## Re$_{2}$FeB$_{2}$ (P4/mbm, no. 127)
SevenNet-0 (machine-learned potential) results
remark: doubtful: it relaxed to a cell whose proportions differ from the given one's by over 8%
c$_{44}$: 52.88 GPa
Poisson's ratio (Voigt–Reuss–Hill average): 0.423
polycrystalline longitudinal elastic wave velocity v$_{l}$: 6.665 km/s
polycrystalline shear wave velocity: 2.429 km/s
θ$_{D}$ from elastic constants: 381.1 K